Calculated properties

compound  system  method  remark  ¹⁷O C_Q [MHz]
In-Ga-Zn oxide (amorphous, 2:1:3 metal atomic ratio)  O atom (bonded to 2 In and 2 Zn; 3.47 Å from the defect) at interstitial H (charge +1; as a hydroxyl; nearest metals Zn at 2.4 Å, Zn at 2.5 Å, Zn at 2.6 Å, Ga at 2.9 Å and Zn at 3.2 Å)  HSE06 on r2SCAN geometries  such values missed their lab check; a learned potential made the glass; includes a lasting rearrangement of the glass; the sign means little, as η is near 1  -2.39